Calculated properties

Task: estimate the derived from HSE06, and from the study of self-trapping (r2SCAN, with the carrier's self-interaction removed), with any spin-orbit correction result for K2Ge2O5 [P21/c].
Answer: computed energy gap, corrected for any spin-orbit coupling, minus the depth of the self-trapped hole (STH) state measured from the VBM 2.71 eV

Task: estimate the r2SCAN meta-GGA result for κ-Ga2O3 [Pna21].
Answer: net spin moment 0.00 μB/atom

Task: estimate the r2SCAN meta-GGA result for Na2Si2O5 [I-4c2].
Answer: mean surface energy of the equilibrium morphology 0.45 J m-2, percentage of total facet area from the dominant form in the equilibrium morphology 78 % and Wulff shape flatness 1

Task: estimate the r2SCAN meta-GGA result for MgZr4C2N3 [Immm].
Answer: mass per unit volume 6.18 g cm⁻³, energy relative to the most stable decomposition products 21 meV/atom, E_coh 6.86 eV atom⁻¹ and total density of states (TDOS) at E_F 0.13 per eV per atom

Task: estimate the r2SCAN meta-GGA result for LaRhO3 (lanthanum rhodium oxide) [Pnma].
Answer: mass per unit volume 7.68 g cm⁻³ and E_coh 5.96 eV atom⁻¹
Experiment gives it a density of 7.866 g/cm³ (perovskite, from unit-cell volume).

Task: estimate the r2SCAN+U+rVV10 result for CuMg2O3 (copper magnesium oxide) [P21/c].
Answer: V/N 9.3 Å^3/atom

Q: What does r2SCAN meta-GGA give for the (2 0 1) face of RaPdSi (radium palladium silicide) [P213]?
A: The surface energy per unit area is 0.86 J m-2.

Q: What does r2SCAN meta-GGA give for Fe4SiBi2 [I4/mcm]?
A: The V/N is 17.0 Å^3/atom.